{"compound": "η2-AlCu", "space_group": "No. 12", "system": "neutral vacant Cu site (Va_Cu) (site 2 of 3), 30-atom supercell", "method": "r2SCAN", "electronic density of states near the Fermi level (within about 0.4 eV) [states/eV per atom]": 0.199}
{"compound": "Ca2Pd4SnGe3", "space_group": "C222", "method": "LDA", "electronic density of states near the Fermi level (within about 0.4 eV) [states/eV per atom]": 0.468}
{"compound": "tetragonal Sr₃BiS₄", "space_group": "No. 139", "system": "neutral H interstitial (Hᵢ), 32-atom supercell", "method": "vdW-DF3-opt1", "electronic density of states near the Fermi level (within about 0.4 eV) [states/eV per atom]": 0.136}
{"compound": "tetragonal V₂Al", "space_group": "No. 139", "method": "SCAN+rVV10", "electronic density of states near the Fermi level (within about 0.4 eV) [states/eV per atom]": 0.910}